Q: What does r2SCAN give for Al1 Ba1 Ga2 Si1 in Imm2, No. 44?
A: The stiffness coefficient c44 is 54.1 GPa, the stiffness coefficient c55 is 61.4 GPa and the stiffness coefficient c66 is 43.1 GPa.

Q: What does r2SCAN give for Al1 C1 Mo2 in R3m, No. 160?
A: The CIE L* is 75, the CIELAB red-green coordinate a* is 5, the b* is 5 and the CIELAB chroma C* is 7.

Task: estimate the r2SCAN result for discandium carbide in P-31m, No. 162.
Answer: mean net atomic charge of Sc from Bader analysis 1.34 e and mean net atomic charge of C from Bader analysis -2.46 e

Q: What does r2SCAN give for Nb2 Si6 W1 in C222, No. 21?
A: The mean ε2 over 800–2500 nm (interband only, no Drude term) is 17.

Q: What does r2SCAN+rVV10 give for C6H6CuN2O4 in C2/c, No. 15?
A: The stiffness coefficient c44 is 20.7 GPa, the stiffness coefficient c55 is 19.2 GPa, the stiffness coefficient c66 is 12.0 GPa, the stiffness coefficient c15 is 8.1 GPa, the stiffness coefficient c25 is 3.7 GPa and the stiffness coefficient c35 is -1.5 GPa.

Q: What does r2SCAN give for Co1 Mo3 Zr2 in P6_3/mmc, No. 194?
A: The mean net atomic charge of Zr from Bader analysis is 1.40 e, the mean net atomic charge of Mo from Bader analysis is -0.65 e and the mean net atomic charge of Co from Bader analysis is -0.87 e.

Q: What does r2SCAN give for Mn1 P1 W1 in P2_1/m, No. 11?
A: The Mn–P nearest-neighbor distance is 2.27 Å and the W–P nearest-neighbor distance is 2.43 Å.

Task: estimate the r2SCAN+rVV10 result for C7H15N3O6 in P1, No. 1.
Answer: 2p-projected electron count per C site in the occupied bands 2.4, carbon 2p band centre (filled states only, valence band top at zero) -5.37 eV, 1s-projected electron count per H site in the occupied bands 0.5, hydrogen 1s band centre (filled states only, valence band top at zero) -6.20 eV, 2p-projected electron count per O site in the occupied bands 4.8 and oxygen 2p band centre (filled states only, valence band top at zero) -3.06 eV

Q: What does r2SCAN give for Ga2 Pt9 Rh1 in P4/mmm, No. 123?
A: The net magnetization is 0.00 μ_B/atom.

Q: What does r2SCAN+U+rVV10 give for Br4 K2 V1 in Cmmm, No. 65?
A: The enthalpy of formation is -1.60 eV atom⁻¹.

Task: estimate the r2SCAN+rVV10 shifted to the HSE06 gap result for C9H10BrNO in Cc, No. 9.
Answer: refractive index extrapolated to infinite wavelength 1.78, electronic contribution to the dielectric constant 3.16, refractive index at 589 nm 1.83, long-wavelength refractive-index anisotropy 0.437, Δn(589 nm) 0.518 and Abbe's number 18

Q: What does r2SCAN give for vanadium tetraphosphide in C2/c, No. 15?
A: The volume per atom is 16.3 Å³ per atom.

Task: estimate the r2SCAN+rVV10 shifted to the HSE06 gap result for Mg1 Sb4 Te7 in P-3m1, No. 164.
Answer: computed E_onset − E_g 0.12 eV, photon energy hν at the 10 per micron onset of direct absorption 1.05 eV, coefficient of direct absorption for 589 nm light 82 per μm and theoretical maximum power conversion efficiency of a 0.5 μm thick solar cell from direct absorption 16.9 %

Q: What does r2SCAN+rVV10 give for Cl8 H2 Na1 Os1 in C2/m, No. 12?
A: The separation of the two highest valence bands in the VBM spin channel is 0.19 eV.

Q: What does r2SCAN give for Ba1 Pb1 in Cmcm, No. 63?
A: The DOS at E_F is 0.28 per eV per atom.

Task: estimate the r2SCAN result for As1 Si2 Zr5 in I4/mcm, No. 140.
Answer: electric field gradient (EFG) V_zz at silicon nuclei 2.95 ×10²¹ V/m², silicon electric field gradient (EFG) asymmetry parameter 0.60, electric field gradient (EFG) V_zz at arsenic nuclei 4.31 ×10²¹ V/m², arsenic electric field gradient (EFG) asymmetry parameter 0.00, size of the As NMR quadrupolar coupling C_Q 32.4 MHz and highest-frequency As NQR line 16.2 MHz

Q: What does r2SCAN+rVV10 give for C7H5ClN4 in P-1, No. 2?
A: The electric field gradient (EFG) V_zz at chlorine nuclei is 34.8 ×10²¹ V/m², the chlorine electric field gradient (EFG) asymmetry parameter is 0.14, the size of the Cl NMR quadrupolar coupling C_Q is 68.8 MHz and the highest-frequency Cl NQR line is 34.5 MHz.

Task: estimate the r2SCAN result for Y2Cu6Al in P-3m1.
Answer: 450 nm reflectance 53 %, 550 nm reflectance 68 %, 633 nm reflectance 74 % and 650 nm reflectance 75 %

Task: estimate the r2SCAN+U result for Cl1 I5 Rb2 U1 in I4mm, No. 107.
Answer: computed band gap E_g 1.45 eV

Q: What does r2SCAN+rVV10 give for Fr2ZnS2 in Ibam?
A: The stiffness coefficient c11 is 33.3 GPa, the stiffness coefficient c12 is 16.9 GPa, the stiffness coefficient c13 is 15.2 GPa, the stiffness coefficient c22 is 43.4 GPa, the stiffness coefficient c23 is 11.8 GPa and the stiffness coefficient c33 is 66.0 GPa.

Task: estimate the r2SCAN+U+rVV10 result for Cl6 Cr1 In2 K1 in P2_1/c, No. 14.
Answer: enthalpy of formation -1.39 eV atom⁻¹

Task: estimate the r2SCAN result for Zr5GeBi3 in P63/mcm.
Answer: size of the Bi NMR quadrupolar coupling C_Q 164 MHz and highest-frequency Bi NQR line 25.5 MHz

Task: estimate the HSE06 result for C18H15Cl2N3O2 in P-1.
Answer: computed direct gap E_g^dir 4.15 eV and computed energy gap including spin-orbit interaction 4.11 eV

Task: estimate the r2SCAN result for Ag1 Cu2 Pd1 in Cmmm, No. 65.
Answer: mean ε2 over 800–2500 nm (interband only, no Drude term) 20